Simulation summary

formula, system, theory, remark, enthalpy at 298 K relative to the separated reactants [kJ/mol]
reactant complex of the gas-phase abstraction Cu(iPr-amd) + O → Cu(CH3CH(CH3)NC(CH3)NC(CH3)CH3) + OH, "triplet; iPr-amd: N,N'-diisopropylacetamidinate", PW6B95-D3(BJ)//ωB97X-D3(BJ), not checked against measurements, -256.8
gas-phase adduct of IrCl₃ with N₂H₄ preceding protonolysis to Ir(NH₂NH)Cl₂ and HCl, on the triplet surface, ωB97M-V//ωB97X-D3(BJ), not checked against measurements; strong spin-orbit coupling is left out, -187.8
gas-phase CuI···AlH(CH₃)₂ adduct formed prior to ligand exchange to CuH and Al(CH₃)₂I, S = 0, PBE0-D3(BJ)//ωB97X-D3(BJ), not checked against measurements, -134.8
reactant complex of the gas-phase reaction Ru(cymene) + Si(OH)3(Si(OH)3) → Ru(Si(OH)3)2(cymene), "triplet; second reactant: a molecular model of an oxygen vacancy, which is an Si-Si bond; surface modeled: silica; cymene: p-cymene", ωB97M-V//ωB97X-D3(BJ) (ωB97X-V for some structures), not checked against measurements, -90.8
reactant complex of the gas-phase oxidative addition MoCp2 + GeH4 → MoH(GeH3)Cp2, on the triplet surface, PW6B95-D3(BJ)//ωB97X-D3(BJ), not checked against measurements, -12.6
intermediate in the gas-phase ligand-exchange reaction MoO₂Br₂ + TiCl₄ → MoO₂BrCl + TiBrCl₃, "singlet, whose only reacting bonds are the old Mo-Br and the new Mo-Cl, off the path", r2SCAN-D4//ωB97X-D3(BJ), not checked against measurements, -4.0
entrance-channel complex of the gas-phase abstraction Zr(N(CH₃)₂)4 + CH₃ ⟶ Zr(CH₃NCH₂)(N(CH₃)₂)3 + CH₄, spin-1/2 state, PW6B95-D3(BJ)//ωB97X-D3(BJ), not checked against measurements, -11.5
reactant complex of the gas-phase ligand exchange Pt(MeCp)(CH3)3 + Al(C2H5)3 → Pt(C2H5)(MeCp)(CH3)2 + Al(C2H5)2(CH3), S = 0, PW6B95-D3(BJ)//ωB97X-D3(BJ), not checked against measurements, -28.9
"precursor complex for gas-phase protolysis, RuOF₄ + HN(CH₃)₂ → RuO(N(CH₃)₂)F₃ + HF", S = 0, PW6B95-D3(BJ)//ωB97X-D3(BJ), not checked against measurements, -121.5
gas-phase adduct of Ti(CH₃)Cl₃ with N₂H₄ preceding protonolysis to Ti(NH₂NH)Cl₃ and CH₄, S = 0, PW6B95-D3(BJ)//ωB97X-D3(BJ), not checked against measurements, -70.5
the reactant complex of the gas-phase ligand exchange RhCl3 + GeH4 → RhHCl2 + GeH3Cl, singlet, PBE0-D3(BJ)//ωB97X-D3(BJ), not checked against measurements; a ground state's spin is unsure, -62.8
an intermediate of the gas-phase insertion TiCl4 + SiHCl → Ti(SiHCl2)Cl3, "singlet, with both the old and the new bonds, off the path", r2SCAN-D4//ωB97X-D3(BJ), not checked against measurements, -83.3
the reactant complex of the gas-phase ligand exchange ZrCl4 + In(CH3)3 → Zr(CH3)Cl3 + In(CH3)2Cl, singlet, r2SCAN-D4//ωB97X-D3(BJ), not checked against measurements, -28.8
gas-phase adduct of Al(CH₃)₂F with HF preceding protonolysis to Al(CH₃)F₂ and CH₄, S = 0, r2SCAN-D4//ωB97X-D3(BJ), not checked against measurements, -53.9
product complex of the gas-phase protolysis Ru(dmpd)2 + CH3OH → Ru(CH3O)(dmpd) + Hdmpd, "singlet; Hdmpd: 2,4-dimethyl-1,3-pentadiene, dmpd: 2,4-dimethylpentadienyl", ωB97M-V//ωB97X-D3(BJ), not checked against measurements, 45.9
exit-channel complex of the gas-phase WBr₅ + AlH(CH₃)₂ → WHBr₄ + Al(CH₃)₂Br ligand exchange, spin-1/2 state, ωB97M-V//ωB97X-D3(BJ), not checked against measurements; strong spin-orbit coupling is left out, -188.7
the product complex of the gas-phase protolysis RuF5 + HI → RuF4I + HF, quartet, r2SCAN-D4//ωB97X-D3(BJ), not checked against measurements, -124.1
entrance-channel complex of the gas-phase RhCl₃ + GeH₃ → RhCl₂ + GeH₃Cl abstraction, spin-1/2 state, r2SCAN-D4//ωB97X-D3(BJ), not checked against measurements; a ground state's spin is unsure, -257.3
gas-phase adduct of Nb(CH₃O)₂Cl₃ with CH₃OH preceding protonolysis to Nb(CH₃O)₃Cl₂ and HCl, S = 0, r2SCAN-D4//ωB97X-D3(BJ), not checked against measurements, -72.7
an intermediate of the gas-phase protolysis IrClF5 + HCl → IrCl2F4 + HF, "quartet, whose only reacting bonds are the old Ir-F and the new H-F", r2SCAN-D4//ωB97X-D3(BJ), not checked against measurements; strong spin-orbit coupling is left out, 61.3
product complex of the gas-phase protolysis Sc(Me-amd)3 + CH3OH → Sc(Me-amd)2(CH3O) + HMe-amd, "singlet; HMe-amd: N,N'-dimethylacetamidine, Me-amd: N,N'-dimethylacetamidinate", PW6B95-D3(BJ)//ωB97X-D3(BJ), not checked against measurements, -87.3
an intermediate of the gas-phase oxidative addition RuCl2(CO)2 + CH4 → RuH(CH3)Cl2(CO)2, "singlet, with both the old and the new bonds", PW6B95-D3(BJ)//ωB97X-D3(BJ), not checked against measurements, -19.4
an intermediate of the gas-phase ligand exchange Ir(hfac)(CO)2 + Si2H6 → IrH(CO)2 + CF3C(O)CHC(CF3)OSiH2SiH3, "singlet, whose only reacting bonds are the old Ir-O and the new Ir-H; hfac: hexafluoroacetylacetonate", r2SCAN-D4//ωB97X-D3(BJ), not checked against measurements, -45.9
gas-phase adduct of MoOCl₃ with N₂H₄ preceding protonolysis to MoO(NH₂NH)Cl₂ and HCl, spin-1/2 state, PBE0-D3(BJ)//ωB97X-D3(BJ), not checked against measurements, -137.5